When a Cl atom (bonded to Si of the surface) of reacted BCl3 (split into BCl2 (on N) and Cl (on Si)) on bare β-Si$_{3}$N$_{4}$ (10$\bar{1}$0) surface (coverage 0.76 per nm²) is calculated with r2SCAN+rVV10 (remark: other products may be lower), the d(Cl–Si_surf) is 2.03 Å and the z − z(top heavy atom of the adsorbate-free surface) is 2.4 Å.
When a Cl atom (bonded to Si, and to Rh of the surface; one of 2 alike) of intact adsorbed SiMe2Cl2 on bare Rh(111) surface (coverage 1.01 per nm²) is calculated with r2SCAN+rVV10 (remark: at best metastable, as a reacted form is lower), the bond length d(Cl-Si) is 2.08 Å, the d(Cl–Rh_surf) is 2.60 Å and the z − z(top heavy atom of the adsorbate-free surface) is 2.6 Å.
We ran r2SCAN+rVV10 on a Cl atom (bonded to Si of the surface; one of 2 alike) of reacted MoCl5 (split into Cl3Mo (on Si) and 2 × Cl (on Si)) on clean Si(100)-p(2×2) surface with asymmetric dimers (coverage 0.85 per nm²) (remark: other products may be lower) and found that its d(Cl–Si_surf) is 2.07 Å and its z − z(top heavy atom of the adsorbate-free surface) is 1.7 Å.